{"formula": "Y3Zn3Ge", "sg": "Imm2", "xc": "r2SCAN", "antiferromagnetic ordering temperature [K]": 87}
{"formula": "Sc2(CN2)3", "sg": "R-3c", "case": "at 600 K", "xc": "r2SCAN", "lattice thermal conductivity κl in the c direction [W/(m·K)]": 5.2}
{"formula": "AlInP2 (001) [zincblende (100)] on ZnSnAs2 (100), lattice match 4", "xc": "r2SCAN+rVV10", "remark": "not checked against measurements", "valence band discontinuity ΔEv (positive if higher in AlInP2) [eV]": -0.74, "conduction band discontinuity ΔEc (positive if higher in AlInP2) [eV]": 0.79}
{"formula": "VO(PO4)", "sg": "P4/n", "case": "Mo on V's site, in the growth that favours it most", "xc": "r2SCAN+rVV10 with HSE06 band edges", "remark": "further charges may be stable", "energy of formation for net charge +1 with the electron chemical potential at the VBM [eV]": -1.94, "energy of formation for net charge 0 with the electron chemical potential at the VBM [eV]": 0.24}
{"formula": "monoclinic FeVSe4", "sg": "Cm", "xc": "r2SCAN + spin-orbit coupling", "iron orbital moment m_orb for the [−0.62 0 1] spin direction [μB]": 0.048, "vanadium orbital moment m_orb for the [−0.62 0 1] spin direction [μB]": -0.003, "iron orbital moment m_orb for the [0.39 0 1] spin direction [μB]": 0.053, "vanadium orbital moment m_orb for the [0.39 0 1] spin direction [μB]": -0.011}
{"formula": "BiNiRhO6", "sg": "P42nm", "xc": "r2SCAN", "antiferromagnetic ordering temperature [K]": 95, "mean-field transition temperature TMF [K]": 170, "Weiss constant θ [K]": 128, "total magnon bandwidth W_mag [meV]": 107, "maximum magnon propagation speed [km/s]": 5.1}
{"formula": "CePdIn2", "sg": "Cmcm", "xc": "r2SCAN", "magnitude of the In quadrupole coupling constant [MHz]": 137, "highest-frequency In NQR line [MHz]": 22.8}
{"formula": "rhombohedral Cs3HgI3", "sg": "R-3", "xc": "r2SCAN+rVV10", "magnitude of the Hg quadrupole coupling constant [MHz]": 12.7, "highest-frequency Hg NQR line [MHz]": 6.34}
{"formula": "tetragonal Sc3FeRu2", "sg": "P4/mmm", "xc": "r2SCAN + spin-orbit coupling", "magnetic anisotropy energy density [MJ/m³]": -0.60, "magnetocrystalline energy [meV per magnetic atom]": -0.37}
{"formula": "tetragonal Li2Ta2Ir2GaAl", "sg": "P-4m2", "case": "iridium-193 Mössbauer spectra", "xc": "r2SCAN", "quadrupole splitting (QS) at the Ir site [mm/s]": -0.61, "electric field gradient (EFG) Vzz at iridium nuclei [×10²¹ V/m²]": -3.48, "(Vxx − Vyy)/Vzz at the Ir site": 0.95}
{"formula": "CaIrSiO6", "sg": "P-31c", "xc": "r2SCAN", "electric field gradient (EFG) Vzz at iridium nuclei [×10²¹ V/m²]": 8.80, "(Vxx − Vyy)/Vzz at the Ir site": 0.10}
{"formula": "MnFe4IrSi2", "sg": "P-4m2", "case": "193Ir Mössbauer spectrum", "xc": "r2SCAN", "quadrupole splitting (QS) at the Ir site [mm/s]": -0.30, "electric field gradient (EFG) Vzz at iridium nuclei [×10²¹ V/m²]": -1.92, "(Vxx − Vyy)/Vzz at the Ir site": 0.00}
{"formula": "perovskite ErVO3", "xc": "r2SCAN+U", "elastic modulus c11 [GPa]": 355, "elastic modulus c12 [GPa]": 148, "elastic modulus c13 [GPa]": 162, "elastic modulus c22 [GPa]": 323, "elastic modulus c23 [GPa]": 123, "elastic modulus c33 [GPa]": 304}
{"formula": "I41md NbAs(001) on F-43m ZnSe(100)", "xc": "r2SCAN+rVV10", "closest atomic contact across the interface [Å]": 2.66, "interface dipole potential step ΔV [eV]": -0.70}
{"formula": "monoclinic TlH5P2O8", "sg": "C2/c", "case": "holes", "xc": "HSE06 + spin-orbit coupling", "thermoelectric power at 600 K and a carrier density of 1e+18 cm⁻³ [μV K⁻¹]": 747, "thermoelectric power at 600 K and a carrier density of 1e+19 cm⁻³ [μV K⁻¹]": 549, "thermoelectric power at 600 K and a carrier density of 1e+20 cm⁻³ [μV K⁻¹]": 353, "thermoelectric power at 600 K and a carrier density of 1e+21 cm⁻³ [μV K⁻¹]": 171}
{"formula": "tetragonal Y5Rh4Ir", "sg": "P4/mmm", "case": "iridium-193 Mössbauer spectra", "xc": "r2SCAN", "quadrupole splitting (QS) at the Ir site [mm/s]": -0.16}
{"formula": "monoclinic Mg2Si2AsP3", "sg": "C2", "xc": "r2SCAN", "single-axis rms displacement u_rms (Mg, 0 K) [Å]": 0.060, "single-axis rms displacement u_rms (Si, 0 K) [Å]": 0.048, "single-axis rms displacement u_rms (As, 0 K) [Å]": 0.042, "single-axis rms displacement u_rms (P, 0 K) [Å]": 0.050}
{"formula": "tetragonal RhPd3In4", "sg": "P4/mmm", "xc": "r2SCAN", "rigidity modulus [GPa]": 33.8, "E-modulus [GPa]": 94.0, "universal anisotropy": 3.6}
{"formula": "triclinic Au3ScO6", "sg": "P-1", "case": "substitutional Hf impurity at the Sc site, in equilibrium with the phases into which the crystal would decompose", "xc": "r2SCAN with HSE06 band edges", "remark": "further charges may be stable", "energy of formation for net charge +1 with the electron chemical potential at the VBM [eV]": -0.51}
{"formula": "rhombohedral Co3Te8", "sg": "R-3", "xc": "r2SCAN", "Curie temp. [K]": 106}
{"formula": "trigonal BaMg5Sb4", "sg": "P-3m1", "xc": "HSE06 + spin-orbit coupling", "thermoelectric power of the undoped crystal at room temperature [μV K⁻¹]": -87}
{"formula": "LiNbO3-type zinc metagermanate", "xc": "r2SCAN", "remark": "signs depend on the cell's orientation", "d33 (SHG) [pm/V]": -0.22}
{"formula": "tetragonal Sr2PtAl7", "sg": "P-4m2", "xc": "r2SCAN", "Pugh ratio (K/G)": 2.86, "transverse wave speed cT [km/s]": 2.32, "average sound velocity [km/s]": 2.60, "Debye temperature TD [K]": 280}
{"formula": "monoclinic Rb3Au2TlSb2", "sg": "Pm", "case": "gold-197 Mössbauer spectra", "xc": "r2SCAN+rVV10", "quadrupole splitting (QS) at the Au site [mm/s]": -5.02, "electric field gradient (EFG) Vzz at gold nuclei [×10²¹ V/m²]": -47.2, "(Vxx − Vyy)/Vzz at the Au site": 0.12}